GdSb(100) (Fm$\bar{3}$m)/SrMg$_{2}$N$_{2}$(0001) (P$\bar{3}$m1) junction, fit 3 by r2SCAN+rVV10 -> shortest distance across 2.27 Å, interface dipole 1.63 eV
In$_{x}$Ga$_{1-x}$As (x = 0.125)/Al$_{0.1875}$Ga$_{0.8125}$As$_{0.75}$Sb$_{0.25}$ heterojunction, strained to GaAs (001) by HSE06 + spin-orbit coupling -> electron barrier from the first layer into the second 0.326 eV, hole barrier from the first layer into the second -0.225 eV, calculated first layer's gap 1.09 eV, calculated second layer's gap 1.19 eV